Simulation summary

When an O atom (bonded to 1 Ga and 2 Zn; 3.12 Å from the defect) at an O vacancy (charge +2; the missing O was bonded to 1 Ga and 2 Zn; nearest metals Zn at 2.6 Å, Zn at 2.8 Å, Zn at 2.9 Å, Ga at 2.9 Å and Ga at 3.5 Å) in amorphous InGaZnO4 is calculated with LAK on r2SCAN geometries (remark: such values missed their lab check; a learned potential made the glass), the quadrupole coupling C_Q of ¹⁷O is 5.57 MHz.